Computed values

tungsten monocarbide (WC) in P-6m2, freestanding (10-10) thin film (t = 1.77 nm), 14-atomic-layer slab, asymmetrically terminated, topmost layer C, 300 K, J ∥ [1-210]; PBEsol on rescaled r²SCAN geometries (remark: not checked against measurements; functionals differ widely on its moments); ballistic conductance per unit width 13.6 G₀/nm; ballistic conductance per unit area 0.599 ×10¹⁵ S/m²; ratio of ballistic conductance per cross-sectional area to that of the bulk 1.97; CRTA conductivity divided by the bulk value at identical τ 1.96
layered Al-doped Pca2₁ HfO2, Al on 12.5% of cation sites filling adjacent cation planes ⊥ b in turn, with compensating vacancies on 3.12% of O sites, uniform P → −P switching, O through the cation planes via Pbcm, unstressed Hf28Al4O62 cell; GGA-PBEsol (remark: the same calculation in r2SCAN+rVV10 missed its lab check; real films switch at far lower fields); E_c,int from the path's maximum slope, forward direction 17.8 MV/cm; intrinsic coercive field from the maximum slope of the switching path, backward 27.8 MV/cm
indium gallium zinc oxide (InGaZnO4) in P2/m, pair made of an interstitial hydrogen atom and an aluminum atom occupying a gallium lattice site, Ga and Zn ordered in rows, charge +1, C1 but nearly Cs symmetry, local vibrational mode: the highest of 4, mainly a stretch of O-H; r²SCAN; proportion of the vibrational mode's kinetic energy localised on the hydrogen of the defect 0.95; fractional contribution to the kinetic energy of the mode from one oxygen atom located 0.97 Å from the defect hydrogen 0.05
hydrogenated amorphous silicon nitride (SiN:H) with 20% H (modelled as Si44N62H26), reaction Si-H + NH3 → Si-NH2 + H2 of one molecule with one Si-H bond, at one 1.48 Å bond picked for a low transition state, with the attacked Si bonded to H at 1.48, N at 1.78, N at 1.81 and N at 1.82 Å, and the leaving H to 1 Si, with the molecule beside it, before it reacts; r²SCAN+rVV10 (remark: the glass is a bond-switching model); net atomic charge on the attacked Si (Bader) 2.96 e; AIM charge on the departing hydrogen atom -0.67 e; net Bader charge on the reacting molecule's N -1.22 e; atoms-in-molecules (AIM) net charge of the transferred hydrogen 0.40 e